Simulation summary

Within rev-vdW-DF2, RhCl3(ads) → RhCl2(ads) + Cl(ads) over Cl-precovered (5.9 per nm²) Al/Rh-terminated RhAl(110) (supercell area of 1.01 nm²) (remark: the saddle has no imaginary mode on a rigid slab) is found to have a length of the breaking Rh-Cl bond in the transition state of 2.74 angstrom, a net Bader charge of the adsorbate at the transition state of -1.50 e and a zero-point energy correction to the forward activation energy of -0.01 eV.

Os_Zr in baddeleyite (ZrO2) (charge +2, spin 1, about C1 symmetry, nucleus: O with 1 Os at 1.93 Å and 2 Zr at 2.19 to 2.21 Å, 1.93 Å from the atom with the most spin) was studied in HSE06 hybrid DFT, where its p-orbital spin population in the atom's PAW sphere equals 0.131 electrons.

the aqueous conversion of [TeOF(OH)2]⁻ (seesaw, singlet) to [TeF(OH)4]⁻ (square pyramidal, singlet) (stoichiometry completed with H₂O(l)) was studied in r2SCAN-D4/SMD//B3LYP-D4 with no outer waters (remark: not checked against measurements), where its standard ΔG at 25 °C equals 20.4 kJ/mol.

An O atom (of a hydroxyl; neighbours Ga at 1.84 Å (which has 5 O), Zn at 1.93 Å (4 O); H at 0.993 Å; 0.99 Å from the defect) at interstitial H (charge +1; as a hydroxyl; nearest metals Zn at 2.5 Å, Ga at 2.5 Å, Ga at 2.6 Å, Zn at 2.6 Å and Ga at 2.7 Å) in amorphous mixed oxide of indium, gallium and zinc in the atomic proportions 1:4:1 (spectrum broadened by 1 eV, photon energies calibrated using the experimental ZnO peak) was studied in r2SCAN with half a core hole (remark: such values missed their lab check; a learned potential made the glass), where its oxygen K-edge XAS onset (0.25 Mb cross-section threshold) equals 534.06 eV, its centroid energy of the O K-edge absorption spectrum between 528 and 548 eV equals 540.79 eV and its energy of the sole O K-edge XANES peak equals 542.2 eV.

Within r2SCAN meta-GGA, a Ga atom (bonded to 5 O at 1.81 to 2.20 Å) in amorphous oxide of In and Ga in the atomic ratio 1:5 (pristine, quenched model 5) (remark: such values missed their lab check; a learned potential made the glass; the sign means little, as η is near 1) is found to have a ⁷¹Ga quadrupole coupling C_Q (eQV_zz/h) of -23.2 MHz and an asymmetry parameter η of the electric field gradient tensor of 0.95.

Within HISS, oxygen interstitial close to the amorphous Al2O3/amorphous InGaZnO4 interface (depth of 4.4 Å in amorphous InGaZnO4 from interface 1, 2 O neighbor(s) in charge state +2, 2 Ga and 1 Zn neighbor(s) in charge state -2) (remark: one site in one model; the defect moves or rebonds away from this site; not converged with the cell's size; its depth differs with its charge; the same calculation in HSE06 missed its lab check) is found to have a U_eff = E(q+1) + E(q−1) − 2E(q) at q = 0 of 1.23 eV.

Within DFT (PBEsol), a neutral 180° domain wall in monolayer TiOBr2 of the NbOI2 type (started between two chains, two walls per 4 cells) (remark: not checked against measurements; the wall may be at a saddle, and functionals differ widely) is found to have a DW energy EDW (negative if the striped state is preferred) of 0.50 meV/Å, a DW thickness via the steepest gradient between neighboring rows of 3.6 angstrom and a max. polar off-centering between DWs divided by the monodomain value of 1.

Within RPBE on r2SCAN geometries, one impact of a neutral 35 eV Ar atom on amorphous SiO2 with 4.1 Si-CH3 per nm² (incident along the normal, aimed at a point 0.1 Å from the middle of the widest gap between the top atoms, on a line that passes 1.83 Å from O 1.7 Å below the top and 1.53 Å from O 2.5 Å below the top, slab at 0 K, at the moment of the greatest force on the projectile) (remark: not checked against measurements; one trajectory, not a mean; a learned potential made the glass) is found to have a potential energy change ΔE_pot from the resting slab and far-off projectile of 16.31 eV.

the product complex of the gas-phase ligand exchange RhCl3 + BBr3 → RhBrCl2 + BBr2Cl (singlet) was studied in PBE0-D3(BJ)//ωB97X-D3(BJ) (remark: not checked against measurements; a ground state's spin is unsure), where its relative enthalpy at 298 K (vs. separated reactants) equals -124.2 kJ/mol.

Within PBEsol on r2SCAN+rVV10 geometries, Si-doped BaZrO3 perovskite (1 Si replacing Zr per 8 f.u.) (stress-free, space group Cm, pseudocubic axes a ≤ b ≤ c) (remark: not checked against measurements; its symmetry isn't settled) is found to have an average silicon Born charge along a of 4.70 e, a ⟨Z*bb⟩ of Si of 4.70 e, a mean Z*cc(Si) of 4.70 e, an average oxygen Born charge along a of -2.87 e, a ⟨Z*bb⟩ of O of -2.87 e and a mean Z*cc(O) of -2.87 e.

Within r2SCAN+rVV10, Si2H6 adsorbed on bare Al(111) (coverage 0.91 per nm², intact) is found to have a substrate deformation energy E_def,sub of 0.00 eV, an E_def(adsorbate) of 0.02 eV, a ΔE_int of the deformed adsorbate and slab of -0.31 eV and a nonlocal correlation contribution to the adsorption energy (dispersion) of -0.20 eV.

Within PBEsol on r2SCAN geometries, neutral V_Ir in IrSi (Pnma) (remark: not checked against measurements) is found to have a formation energy relative to bulk Ir of 1.80 eV.

the reaction Si(OH)3(OB(OH)2) + H2O2 → B(OH)3 + Si(OH)3(OOH) in aqueous solution (1 molar in pure water, molecules treated as undissociated, explicit solvent omitted) was studied in ωB97M-V/SMD//B3LYP-D4 (remark: checked against only a few measurements), where its ΔrG(25 °C) equals 13.3 kJ/mol and its electronic reaction energy equals 19.0 kJ/mol.

Ga replacing Si near the interface of SiO2 on the polar Al0.25Ga0.75N surfaces (interface 2 between Al0.25Ga0.75N (N face, (000-1)) and amorphous SiO2, 1.2 Å into the SiO2, mixed site with 1 N and 3 O neighbours) was studied in r2SCAN meta-GGA (remark: one site in one model; includes a wider rearrangement of the stack; involves a charge at which the stack's own anions bond to each other; the same calculation in HSE06 missed its lab check), where its U_eff = E(q+1) + E(q−1) − 2E(q) at q = 0 equals -1.18 eV.

Within HSE06 hybrid DFT, H interstitial in amorphous In-Sn-O (In:Sn = 9:1) (18 potential electron traps sampled, Fermi level at the conduction band bottom) (remark: a learned potential made the glass; not checked against measurements) is found to have a proportion of sites with equilibrium charge state +1 of 100 %.

Br_F in tetragonal MgF2 was studied in DD-RSH-CAM (remark: a charge may not be stable), where its zero-phonon energy for electron capture at a centre of charge +1 equals 8.80 eV, its Franck–Condon relaxation energy on electron trapping by the +1 charge state equals 1.54 eV, its average phonon energy for electron capture in charge state +1 equals 60 meV, its lower limit of the Huang-Rhys parameter for electron capture at q = +1 equals 25.9, its classical electron capture barrier for charge state +1 equals 8.55 eV and its peak photon energy emitted if electron capture by the +1 charge state is radiative equals 7.26 eV.